{"compound": "threefold-coordinated Si atom with one dangling bond and three Si neighbours, near the interface between SiO2 and Si(001)", "system": "0.7 Å into the Si from interface 2, total charge +1, reaction: Si-H + H on an anion → bare Si + H2", "method": "r²SCAN", "remark": "one path at one site in one model; the same calculation in HSE06 missed its lab check", "transition-state energy E_TS referenced to an isolated neutral DB, H2(g) and a hole at the silicon valence band edge [eV]": 0.67, "product-state energy referenced to the neutral dangling bond alone, gaseous H2 and a hole at the valence band edge of Si [eV]": 0.29}
{"compound": "Si4O5N2 on Si(001)", "system": "Si dangling bond (backed by three Si, a model of the Pb1 centre) near the interface, 1.0 Å into the Si from interface 2, total charge +1, reaction: Si-H + H in a bond of the channel → bare Si + H2", "method": "HSE06", "remark": "one path at one site in one model; the H2 is bound to the site; this method missed its lab check", "transition-state energy E_TS referenced to an isolated neutral DB, H2(g) and a hole at the silicon valence band edge [eV]": 0.47, "product-state energy referenced to the neutral dangling bond alone, gaseous H2 and a hole at the valence band edge of Si [eV]": -0.02}
{"compound": "Si2N2O on Si(001)", "system": "Si dangling bond (backed by three Si, a centre of the Pb family) near the interface, 0.8 Å into the Si from interface 1, total charge +1, reaction: among the atoms of Si-H + H in a bond of the channel, a step that breaks Si-H and forms Si-Si and H-H", "method": "HSE06", "remark": "one path at one site in one model; a more direct path may be much lower; the H2 is bound to the site; this method missed its lab check", "transition-state energy E_TS referenced to an isolated neutral DB, H2(g) and a hole at the silicon valence band edge [eV]": 0.69}